- Ti5MoN6 in P-62m: PBEsol formation enthalpy -1.5 eV per atom
- LaCuOSe in P4/nmm: MS0 formation enthalpy -2.1 eV per atom
- TiSiC2 in P-4m2: MACE-MPA-0 (machine-learned potential) formation enthalpy -0.1 eV per atom
- Ba2NiZn in R3m: r2SCAN+rVV10 formation enthalpy -0.1 eV per atom
- V4InZnC2 in P-6m2: MACE-MPA-0 (machine-learned potential) formation enthalpy -0.4 eV per atom
- Y2NaAgS4 in Pm: PET-OMat-S (machine-learned potential) formation enthalpy -1.6 eV per atom
- LiYS2 in I41/amd: SCAN formation enthalpy -2.1 eV per atom
- MgLaPd2 in R-3m: MACE-MPA-0 (machine-learned potential) formation enthalpy -0.8 eV per atom
- Cd2Ga2O5 in R3m: r2SCAN formation enthalpy -1.6 eV per atom
- In6NP4As in R3: GAM formation enthalpy 0.0 eV per atom
- K3BiSe4 in Cmmm: LDA formation enthalpy -0.8 eV per atom
- Bi3SbSe6 in Pm: SCAN+rVV10 formation enthalpy -0.3 eV per atom
- SrCdF4 in I41/a: r2SCAN formation enthalpy -3.3 eV per atom
- CdAlAsSe in R3m: LDA formation enthalpy -0.5 eV per atom
- BaAl2Se4 in Cccm: PBEsol formation enthalpy -1.3 eV per atom
- Ta5Nb3Se4 in I4mm: r2SCAN+D3(BJ) formation enthalpy -0.6 eV per atom
- Ca2Al3SnGe4 in Cm: r2SCAN formation enthalpy -0.4 eV per atom
- Ti2VMoN4 in P-6m2: rev-vdW-DF2 (remark: doubtful: it includes the strain energy of another functional's geometry) formation enthalpy -1.4 eV per atom
- CsRbO2 in Imm2: HSE06 formation enthalpy -1.0 eV per atom
- Mg4ZnCd3Ga4 in P-43m: PET-OMAD-S (machine-learned potential) formation enthalpy 0.0 eV per atom
- Cd3Be3S2Se4 in P3m1: r2SCAN formation enthalpy -0.8 eV per atom
- ZrTi3C4 in Pm-3m: WC formation enthalpy -0.8 eV per atom
- SrGeF6 in Fm-3m: LDA (remark: doubtful: it includes the strain energy of another functional's geometry) formation enthalpy -3.3 eV per atom
- CuZnGa in P-62m: PET-OMat-S (machine-learned potential) formation enthalpy 0.0 eV per atom